DFT results

We ran WC on NiCu2 (P-3m1) (+2.25% uniaxial strain along [11-20]) and found that its near-Fermi-level density of states (DOS, window half-width ≈ 0.2 eV) is 0.603 states/eV per atom and its average Fermi velocity is 4.695 10⁵ m/s.

When Zr3FeRh2 (P4/mmm) is calculated with DFT-PBEsol, the net spin moment is 0.11 μ_B/atom.

When tetragonal Cu$_{2}$ZnPbSe$_{4}$ (I$\bar{4}$2m) is calculated with DFT-HSE06 (remark: doubtful: it includes the strain energy of another functional's geometry), the formation energy from the elements is -0.42 eV/atom.

When tetragonal VPt (P4/mmm) (+4.5% biaxial strain in the (100) plane) is calculated with DFT-HSE06, the near-Fermi-level density of states (DOS, window half-width ≈ 0.2 eV) is 0.479 states/eV per atom, the average Fermi velocity is 6.453 10⁵ m/s, the ΔE vs. the undeformed cell is 103.4 meV atom⁻¹ and the half-trace of the in-plane stress tensor (compression negative) is 24.04 GPa.

We ran PBEsol+D3 on trigonal CaMg$_{5}$P$_{4}$ (P$\bar{3}$m1) (+0.8% biaxial strain in the (0001) plane) and found that its volume per atom is 20.2 Å³ per atom.

When NbPt3 (Pm-3m) is calculated with DFT-HSE06, the formation energy from the elements is -0.62 eV/atom.

We ran SG4 on orthorhombic MgRuGa (Pmmm) (+1.6% biaxial strain in the (100) plane) and found that its near-Fermi-level density of states (DOS, window half-width ≈ 0.2 eV) is 0.680 states/eV per atom, its average Fermi velocity is 4.165 10⁵ m/s, its ΔE vs. the undeformed cell is 3.806 meV atom⁻¹ and its half-trace of the in-plane stress tensor (compression negative) is 1.965 GPa.

When orthorhombic CdSbP (I2$_{1}$2$_{1}$2$_{1}$) is calculated with SevenNet-l3i5 (machine-learned potential), the volume per atom is 27.6 Å³ per atom.

We ran DFT-PBEsol on rhombohedral ZnAlAsS (R3m) (remark: doubtful) and found that its average high-frequency dielectric constant is 7.747 and its directionally averaged long-wavelength refractive index is 2.783.

When Ruddlesden-Popper Ba2SnO4 (I4/mmm) (+0.8% biaxial strain in the (001) plane) is calculated with TM, the calculated smallest direct gap is 3.167 eV.

When tetragonal SrCuPb (I4$_{1}$md) is calculated with AM05, the near-Fermi-level density of states (DOS, window half-width ≈ 0.2 eV) is 0.515 states/eV per atom.

When CsRb3Sb2F10 (Amm2) is calculated with DFT-PBEsol, the highest phonon frequency at q = 0 for the cell used in the calculation is 527.7 cm-1 and the Rb$_{2}$SbF$_{5}$–Cs$_{2}$SbF$_{5}$ mixing energy (Cmcm endmembers as reference) is 4.317 meV atom⁻¹.